Computed values

Q: What does hybrid DFT (HSE06) give for polar orthorhombic (Pca21) HfO2 with La on 12.5% of the cation sites and compensating vacancies on 3.12% of the O sites, with the dopants clustered on neighbouring sites (stress-free, Hf28La4O62 cell, single domain, axis 1 the long one and 3 along the polarization as counted from fluorite) (remark: not checked against measurements; the polar phase is strongly distorted; functionals disagree widely)?
A: The d33,f of a substrate-clamped film along the c axis is -1.48 pm/V.

Q: What does r²SCAN+rVV10 give for Zr-substituted wurtzite AlN (cation-site fraction 6.25%) with compensating cation vacancies (cation-site fraction 2.08%) ((0001) film at -3% biaxial strain, one quasi-random Al44Zr3N48 cell, single domain) (remark: this method missed its lab check)?
A: The piezoelectric modulus d33,f of a laterally clamped film along the surface normal is 5.25 pm/V.

Task: estimate the r²SCAN+rVV10 result for wurtzite AlN co-doped with Mg (25% of cation sites) and Ta (12.5% of cation sites) ((0001) film at +1% biaxial strain, one quasi-random Al30Mg12Ta6N48 cell, single domain) (remark: this method missed its lab check).
Answer: piezoelectric modulus d33,f of a laterally clamped film along the surface normal 11.77 pm/V

Q: What does DFT (PBEsol) give for polar orthorhombic (Pca21) ZrO2 with Sr on 3.12% of the cation sites and compensating vacancies on 1.56% of the O sites ((001) film at -2% biaxial strain, one quasi-random Zr31SrO63 cell, single domain, axis 1 the long one and 3 along the polarization as counted from fluorite) (remark: not checked against measurements; functionals disagree widely)?
A: The piezoelectric modulus d33,f of a laterally clamped film along the surface normal is -2.52 pm/V.

Task: estimate the DFT (LDA) result for wurtzite GaN co-doped with Ca (16.7% of cation sites) and Si (16.7% of cation sites) ((0001) film at -2% biaxial strain, one quasi-random Ga32Ca8Si8N48 cell, single domain) (remark: the same calculation in r2SCAN+rVV10 missed its lab check; functionals disagree widely).
Answer: piezoelectric modulus d33,f of a laterally clamped film along the surface normal 1.64 pm/V

Q: What does DFT (PBEsol) give for wurtzite AlN with O on 6.25% of the anion sites and compensating vacancies on 2.08% of the cation sites ((0001) film at +3% biaxial strain, Al47N45O3 cell, single domain) (remark: the same calculation in r2SCAN+rVV10 missed its lab check)?
A: The piezoelectric modulus d33,f of a laterally clamped film along the surface normal is 9.23 pm/V.

Q: What does r²SCAN+rVV10 give for the polar Pca2₁ phase of HfO2 with 6.25 cat.% Ce ((111) film at -1% biaxial strain, one quasi-random Hf30Ce2O64 cell, single domain, axis 1 the long one and 3 along the polarization as counted from fluorite) (remark: not checked against measurements)?
A: The piezoelectric modulus d33,f of a laterally clamped film along the surface normal is -2.65 pm/V.

Q: What does DFT (PBEsol) give for Sb-substituted polar orthorhombic Hf0.5Zr0.5O2 with Sb on 12.5% of cation sites and 3.12% of the O sites vacant to compensate it (stress-free, one quasi-random Hf14Zr14Sb4O62 cell, single domain, axis 1 the long one and 3 along the polarization as counted from fluorite) (remark: not checked against measurements; functionals disagree widely)?
A: The d33,f of a substrate-clamped film along the c axis is -6.40 pm/V.

Q: What does DFT (r2SCAN) give for polar orthorhombic (Pca21) HfO2 with In on 6.25% of the cation sites and compensating vacancies on 1.56% of the O sites ((001) film at +2% biaxial strain, one quasi-random Hf30In2O63 cell, single domain, axis 1 the long one and 3 along the polarization as counted from fluorite) (remark: not checked against measurements)?
A: The piezoelectric modulus d33,f of a laterally clamped film along the surface normal is -4.97 pm/V.

Task: estimate the DFT (r2SCAN) result for ZrO2 (Pca2₁) ((101) film at 0% biaxial strain, single domain, axis 1 the long one and 3 along the polarization as counted from fluorite) (remark: not checked against measurements).
Answer: piezoelectric modulus d33,f of a laterally clamped film along the surface normal -4.54 pm/V

Task: estimate the DFT (LDA) result for polar orthorhombic (Pca21) HfO2 with Mg on 3.12% of the cation sites and compensating vacancies on 1.56% of the O sites ((001) film at 0% biaxial strain, one quasi-random Hf31MgO63 cell, single domain, axis 1 the long one and 3 along the polarization as counted from fluorite) (remark: not checked against measurements).
Answer: piezoelectric modulus d33,f of a laterally clamped film along the surface normal -3.32 pm/V

Q: What does DFT (r2SCAN) give for Ca-substituted polar orthorhombic HfO2 with Ca on 3.12% of cation sites and 1.56% of the O sites vacant to compensate it ((111) film at -2% biaxial strain, one quasi-random Hf31CaO63 cell, single domain, axis 1 the long one and 3 along the polarization as counted from fluorite) (remark: not checked against measurements)?
A: The piezoelectric modulus d33,f of a laterally clamped film along the surface normal is -3.34 pm/V.